DFT results

Si-Si scission by OH⁻(aq) (Si model cluster: Si(OH)<sub>3</sub>-SiH<sub>2</sub>OH), 3 additional explicit water molecules, 1 M etchant, associative mechanism by DLPNO-CCSD(T)/CBS//B3LYP-D4 plus ωB97M-V/SMD solvation (remark: this method missed its lab check) → G(reactant complex) − G(separated reactants) at 25 °C -15.8 kJ mol⁻¹, Gibbs free energy of the first transition state (Si-O bond formation) relative to the separated reactants at 25 °C 33.9 kJ mol⁻¹, relative Gibbs energy of intermediate 1 (adduct, 25 °C, separated reactants = 0) 6.2 kJ mol⁻¹, free energy of the second transition state (Si–Si bond breaking) with respect to the isolated reactants at 25 °C 31.5 kJ mol⁻¹, G(INT2) − G(separated reactants) at 25 °C (bond broken, new group on the center) -7.1 kJ mol⁻¹, Gibbs free energy change at 25 °C from the isolated reactants to the third transition state (transfer of hydrogen) -9.7 kJ mol⁻¹
ordered Hf<sub>0.5</sub>Zr<sub>0.5</sub>O<sub>2</sub> in Pc, No. 7, complex formed by an oxygen-site vacancy and carbon at the oxygen position, polar orthorhombic phase, Hf and Zr in alternate (001) planes, charge -1, spin 1/2, on the O site with 1 Hf and 2 Zr at a mean 2.11 Å and the O site with 2 Hf and 2 Zr at a mean 2.19 Å, about C1 symmetry, nucleus: Hf with 5 O at 2.08 to 2.21 Å and 1 C at 2.12 Å, 3.93 Å from the atom with the most spin by r2SCAN on HSE06 geometries (remark: this charge is never the stable one; the isotropic part lacks core polarization) → ¹⁷⁷Hf isotropic hyperfine parameter a<sub>iso</sub> 29.4 MHz, ¹⁷⁷Hf dipolar HFC A<sub>dip</sub> (A∥ = A<sub>iso</sub> + 2A_dip) 5.26 MHz
NbRhSi in Pnma, No. 62, structure optimized with r2SCAN, axes chosen so that c > a > b by DFT (PBEsol) → ρ₀λ product along a (constant mean free path approximation) 55.9 ×10⁻¹⁶ Ω m², ρ₀λ product along b (constant mean free path approximation) 37.7 ×10⁻¹⁶ Ω m², ρλ along the c axis at constant λ 52.7 ×10⁻¹⁶ Ω m², resistivity × mean free path (constant MFP, based on direction-averaged conductivity) 47.3 ×10⁻¹⁶ Ω m²
bare Mo(110) vs. amorphous Si<sub>3</sub>N<sub>4</sub> (4.3 nm⁻² NH<sub>2</sub>, 4.3 nm⁻² NH), initial uptake of tetrakis(dimethylamido)molybdenum after the inhibitor (dimethylamino)trimethylsilane (100 Pa; a full layer wherever it stays), at 10 Pa precursor by transition-state theory on r2SCAN+rVV10 (no better than guessing on published processes) (remark: this method missed its lab check on sticking probabilities; first steps on ideal surfaces, not a film's selectivity; one patch of a glass that a learned potential made; the reference surface relaxed to a lower form; the slab has a lower form; this approach missed its lab check on selectivity; uptake on Mo(110) may be too high) → log10 of the relative uptake rate on Mo(110) versus Si<sub>3</sub>N<sub>4</sub> at 150 °C -11.2, log10 of the relative uptake rate on Mo(110) versus Si<sub>3</sub>N<sub>4</sub> at 250 °C -9.6, log10 of the relative uptake rate on Mo(110) versus Si<sub>3</sub>N<sub>4</sub> at 350 °C -8.4
hydroxylated (-111)-oriented monoclinic HfO<sub>2</sub> surface with 2.3 × 10¹⁴ terminal and 2.3 × 10¹⁴ bridging OH per cm², band of the antisymmetric Hf-O stretch of O bonded to three Hf (mixed with the skeletal bend at Hf bonded to Cl and six O; one mode per cell) at the reacting site after the step O-H* + HfCl4 → O-HfCl3* + HCl, computational cell 1.3 nm² in area by DFT (PBEsol) (remark: not checked against measurements; the product may have lower forms) → I<sub>IR</sub> per cell (E ⊥ surface) 80 km/mol
the gas-phase reaction AlH2(SiH3) → AlH2 + SiH3 by a collision-limit estimate on ωB97M-V//PBE0-D3(BJ) (remark: not checked against measurements) → log10(k∞,max/s⁻¹) at 200 °C -16.0, log10(k∞,max/s⁻¹) at 300 °C -10.3, log10(k∞,max/s⁻¹) at 400 °C -6.3
β-phase Si<sub>3</sub>N<sub>4</sub>(0001) with surface group densities of 6.0 nm⁻² (NH<sub>2</sub>) and 6.0 nm⁻² (NH), reaction N-TaCl4* + NH3 → N-TaCl3(NH2)* + HCl (co-reactant's ligand exchange; following N-H* + TaCl5 → N-TaCl4* + HCl; the grafted Ta is bonded to one N of the surface; one surface proton has also moved), slab model with a 1.50 nm² lateral cell by transition-state theory on HSE06-D3(BJ)//r2SCAN+rVV10 (remark: r2SCAN+rVV10 missed its lab check on barriers; the products lie above the transition state; the saddle may be that of another motion) → log10 of the rate in s⁻¹ per unoccupied site for gas-phase reactant at 1 Torr crossing the barrier at 200 °C -2.1, log10 of the rate in s⁻¹ per unoccupied site for gas-phase reactant at 1 Torr crossing the barrier at 300 °C -1.5, log10 of the rate in s⁻¹ per unoccupied site for gas-phase reactant at 1 Torr crossing the barrier at 400 °C -1.0, log10 k<sub>ads</sub>→TS (k in s⁻¹) at 100 °C -3.2, log10 k<sub>ads</sub>→TS (k in s⁻¹) at 200 °C 0.0, log10 k<sub>ads</sub>→TS (k in s⁻¹) at 300 °C 2.0
F-terminated α-Al<sub>2</sub>O<sub>3</sub>(0001) (15.3 F/nm²), ligand transfer F* + SiCl4 → Cl* + SiFCl3, which hands Cl to a top Al atom (originally bonded to 3 O and 3 F), periodic surface cell, 1.37 nm² in area by RPBE//r2SCAN+rVV10 (remark: not checked against measurements; a surface atom is also pulled from its site; the product has a lower form) → energy change of reaction, separated reactants to products after desorption 1.50 eV, desorption energy (E<sub>des</sub>) of the gas-phase product -0.35 eV
amorphous phase of In-Ga-Zn-O with 4:2:3 cation stoichiometry, O atom (of a hydroxyl; neighbours Ga at 2.11 Å (which has 6 O), In at 2.18 Å (6 O), In at 2.51 Å (6 O); H at 1.008 Å; 1.01 Å from the defect) at interstitial H (charge +1; as a hydroxyl; nearest metals Ga at 2.5 Å, In at 2.5 Å, In at 2.6 Å, Ga at 2.7 Å and In at 2.8 Å) by LAK ΔSCF on r2SCAN geometries (remark: a learned potential made the glass; without the cell's charged background, about 0.2 eV higher per unit of positive charge) → O 1s core-level shift (CLS) from the mean O binding energy in the pristine film 1.07 eV
low-density non-crystalline InGaZnO<sub>4</sub> (mass density 5.24 g/cm³), Zn atom (bonded to 5 O; 3.76 Å from the defect) at an O vacancy holding one H (charge -1; as H on metal; the missing O was bonded to 1 In, 2 Ga and 1 Zn; nearest metals Zn at 1.6 Å, In at 2.0 Å, Ga at 2.3 Å, In at 3.2 Å and Ga at 3.4 Å) by HSE06 on r2SCAN geometries (remark: such values missed their lab check; a learned potential made the glass; it may ionize in a larger cell; metals trap two of the electrons, and in HSE06 such forms are almost never as stable as charge +1) → electric quadrupole interaction constant C_Q(⁶⁷Zn) -25.0 MHz
gas-phase dissociative electron attachment e⁻ + nBuSH → nPr + CH2SH⁻, parent molecule: 1-butanethiol by CCSD(T)//ωB97X-D3(BJ) (remark: not checked against measurements) → thermodynamic threshold energy at 0 K 2.96 eV
clean RuAl(110) slab, surface Ru atom (bonded to H, 6 Al and 4 Ru, and to C of the adsorbate; 0.1 Å above the adsorbate-free surface's top heavy atom) beside reacted ZnEt2 (split into C2H5Zn (on Ru) and C2H5 (on Ru)), adsorbed at an areal density of 1.00/nm² by PBEsol ΔSCF on r2SCAN+rVV10 geometries (remark: its lab check passed, but had no case like this; its calibration, in a metal, may not carry over; other products may be lower) → BE(Ru 3d5/2) relative to the Fermi edge with single-line experimental calibration 278.77 eV
bare CoSi2(111), ending in a Si-Co-Si trilayer, surface Si atom (bonded to 3 Co and 3 Si, and to O of the adsorbate; level with the adsorbate-free surface's top heavy atom) beside intact adsorbed Si(OEt)4, coverage 0.91 per nm² by r2SCAN+rVV10 → shortest Si–Co bond length 2.26 Å, Si-Co bond length (max) 2.27 Å, shortest Si–Si bond length 2.56 Å, longest Si-Si bond distance 2.61 Å, silicon–oxygen bond distance to the adsorbate 1.83 Å
gas-phase DEA channel TaF<sub>5</sub>(py) + e⁻ → TaF<sub>5</sub>⁻ + py, py: pyridine by B2GP-PLYP-D3(BJ)//ωB97X-D3(BJ) (remark: not checked against measurements) → thermodynamic threshold energy at 0 K 0.45 eV
sinoite (Si<sub>2</sub>N<sub>2</sub>O), titanium at the silicon position, charge -2, spin 1, about C1 symmetry, nucleus: Si with 1 O at 1.64 Å and 3 N at 1.64 to 1.75 Å, 3.01 Å from the atom with the most spin by HSE06 hybrid DFT (remark: this charge is never the stable one; the ground state is unsure) → spin density integrated over the atom's Voronoi cell 0.012 electrons, PAW-sphere s spin population of the atom 0.003 electrons, spin-up minus spin-down p occupation in the atom's PAW sphere 0.002 electrons, d-orbital spin population in the atom's PAW sphere 0.003 electrons
diamond cubic Si, substitutional erbium, off-centre Er configuration with q = -1, phonon–electron scattering omitted by HSE06 (partly with r2SCAN force constants) + T-matrix and Boltzmann transport (remark: the same calculation in r2SCAN missed its lab check on dopants that give free carriers; from a small supercell, whose images affect the defect strongly; rough, as an atom is too loosely held to be harmonic) → κ<sub>lat</sub>(300 K) at a defect concentration of 1×10¹⁷ cm⁻³ 166 W/(m·K), phonon heat conductivity for 1 × 10¹⁸ defects per cubic centimetre at room temperature 148 W/(m·K), lattice thermal conductivity (LTC) with 1 × 10^19 defects/cm^3 at room temperature 100 W/(m·K), lattice heat conductivity for 1 × 10²⁰ defects per cubic centimetre at room temperature 36.6 W/(m·K)
gaseous WCl5 by PBE0-D3(BJ) (remark: spin-orbit coupling is treated only roughly) → shortest centre–ligand W–Cl bond length 2.219 Å, longest W-Cl bond length, centre to ligand 2.300 Å, intrinsic atomic orbital (IAO) charge of the central W atom 1.24 e, Q<sub>Bader</sub> of the central W 2.30 e
the aqueous cleavage of the Si-H bond of Si(SiH3)(CH3)(OH)-H (a cluster model of silicon with carbon) by HF2⁻, 3 further explicit waters, etchant at 1 mol/L, associative path by r2SCAN-D4/SMD//B3LYP-D4 (remark: this method missed its lab check; the change with temperature is unreliable) → log10 k (Eyring, per bond, k in s⁻¹, 80 °C, 1 M etchant) 3.0
HF(ads) → F(ads) + H(ads) on Ir(111) with 13.6 F atoms per nm² preadsorbed, slab area 1.03 × 10⁻¹⁴ cm² per cell by r2SCAN+rVV10//rev-vdW-DF2 (remark: the same calculation in rev-vdW-DF2 missed its lab check on clean surfaces' barriers; only an estimate, as no saddle converged; a reactant or product has no intact minimum) → transition-state energy relative to the separately adsorbed products 1.05 eV, saddle-point energy with respect to the gaseous reactant 0.72 eV, transition-state energy relative to that on the clean surface, both referenced to the gas phase 0.50 eV
(100) surface of β-ZrF<sub>4</sub>, ligand transfer F* + SiCl4 → Cl* + SiFCl3, which hands Cl to a top Zr atom (originally bonded to 6 F), periodic surface cell, 1.54 nm² in area by transition-state theory on r2SCAN+rVV10 (remark: this method missed its lab check on barriers) → base-10 logarithm of the forward rate per unoccupied site in s⁻¹, from the gas at 1 Torr, 150 °C -4.0, base-10 logarithm of the forward rate per unoccupied site in s⁻¹, from the gas at 1 Torr, 250 °C -3.2, base-10 logarithm of the forward rate per unoccupied site in s⁻¹, from the gas at 1 Torr, 350 °C -2.6, log10 k<sub>ads</sub>→TS (s⁻¹) at 150 °C, adsorbed state as reactant 1.6, log10 k<sub>ads</sub>→TS (s⁻¹) at 250 °C, adsorbed state as reactant 3.5, log10 k<sub>ads</sub>→TS (s⁻¹) at 350 °C, adsorbed state as reactant 4.7
a-SiO<sub>2</sub> (4.1 OH/nm²), band of the bend of OH bonded to Si (mixed with the Si-O stretch of OH bonded to Si; motion of the slab's own bonds; one mode per cell) at the reacting site before the step O-H* + SiMe3(OEt) → O-SiMe3* + EtOH, computational cell 1.5 nm² in area by rev-vdW-DF2 (remark: such values missed their lab check in r2SCAN+rVV10; one small patch, and a learned potential made the glass; less sure, as it couples to atoms that were held) → ν̃_harm 850 cm^-1
gas-phase reaction TiCl3(StBu) → TiCl3 + StBu by a collision-limit estimate on ωB97M-V//PBE0-D3(BJ) (remark: not checked against measurements; unsure, as CCSD(T) disagrees) → log10(k∞,max/s⁻¹) at 200 °C -7.4, log10(k∞,max/s⁻¹) at 300 °C -2.7, log10(k∞,max/s⁻¹) at 400 °C 0.5
dissociative attachment of a free electron to RuHF3 (gas phase, products RuF3⁻ and H) by r2SCAN-D4//ωB97X-D3(BJ) (remark: not checked against measurements; a ground state's spin is unsure) → thermodynamic threshold energy at 0 K -0.37 eV
bare (0001)-oriented cobalt surface, Mo atom (in Cl3MoO; bonded to O and 3 Cl, and to Co of the surface) of the adsorbed product of the step MoOCl4 → MoOCl3* + Cl*, adsorbed at an areal density of 1.19/nm² by PBEsol ΔSCF on r2SCAN+rVV10 geometries (remark: its lab check passed, but had no case like this; its calibration, in a metal, may not carry over; the product may have lower forms; about the mean of a spin-split line; less sure for a transition metal in a compound) → BE(Mo 3d5/2) relative to the Fermi edge with single-line experimental calibration 228.60 eV
a-GaZnO (Ga:Zn = 1:5), Zn atom (bonded to 4 O; 2.63 Å from the defect) at interstitial H (charge -1; as a hydroxyl; nearest metals Ga at 2.4 Å, Zn at 2.5 Å, Zn at 2.5 Å, Zn at 2.6 Å and Zn at 3.0 Å) by r2SCAN meta-GGA (remark: not checked against measurements; a learned potential made the glass; it may ionize in a larger cell; metals trap two of the electrons, and in HSE06 such forms are almost never as stable as charge +1; includes a lasting rearrangement of the glass; without the cell's charged background, about 0.2 eV higher per unit of positive charge; with the core hole its sign may differ) → ΔE<sub>B</sub>(Zn 1s, initial state) with respect to the pristine-film Zn average -0.55 eV, Zn 1s binding energy shift without final-state effects, relative to the same atom in the absence of the defect 0.17 eV
bare (110)-oriented molybdenum surface, C atom (bonded to 2 H, O and C) of intact adsorbed BuOH, adsorbed at an areal density of 0.89/nm² by r2SCAN ΔSCF on r2SCAN+rVV10 geometries (remark: not checked against measurements) → core-level C 1s binding-energy shift (relative to C bonded to 2 H, O and C in gaseous BuOH, after adding the adsorbate-free surface's work function) -0.64 eV, initial-state part of the C 1s shift (relative to C bonded to 2 H, O and C in gaseous BuOH, after adding the adsorbate-free surface's work function) 1.71 eV, final-state (screening) part of the C 1s shift (relative to C bonded to 2 H, O and C in gaseous BuOH, after adding the adsorbate-free surface's work function) -2.35 eV
gas-phase dissociative ionization e⁻ + 1-C4F8 → CF3CF2CFCF + F⁺ + 2 e⁻, parent molecule: octafluoro-1-butene by r2SCAN-D4//ωB97X-D3(BJ) → thermodynamic threshold energy at 0 K 22.83 eV
gas-phase reaction Rh(tfac)3 + NH3 → Rh(NH2)(tfac)2 + Htfac, tfac: trifluoroacetylacetonato by ωB97M(2)//PBE0-D3(BJ) (remark: not checked against measurements) → ΔH<sub>rxn</sub> at 298 K 164.4 kJ mol⁻¹
electron-induced dipolar dissociation of gaseous YFCl<sub>2</sub> into F⁻ and YCl<sub>2</sub>⁺ by B2GP-PLYP-D3(BJ)//ωB97X-D3(BJ) (remark: not checked against measurements) → thermodynamic threshold energy at 0 K 9.98 eV
gas-phase reaction B(OSiMe3)3 → B(OSiMe3)2 + OSiMe3 by CCSD(T)//PBE0-D3(BJ) (remark: not checked against measurements) → reaction enthalpy for bond cleavage at 298 K 633.1 kJ mol⁻¹
dissociation of adsorbed SiBrI into adsorbed SiBr and I on Si/Ti-terminated C54 TiSi<sub>2</sub>(131) (a < b < c setting) by r2SCAN+rVV10//rev-vdW-DF2 (remark: not checked against measurements; a bond is so stretched that an adsorbate may be little more than its pieces) → reaction energy at infinite separation of the adsorbed species 0.56 eV
gas-phase dissociation Ta(NtBu)(NEt2) → Ta(NEt2) + NtBu by B2GP-PLYP-D3(BJ)//ωB97X-D3(BJ) (remark: not checked against measurements; spin-contaminated) → bond dissociation energy D_0 6.34 eV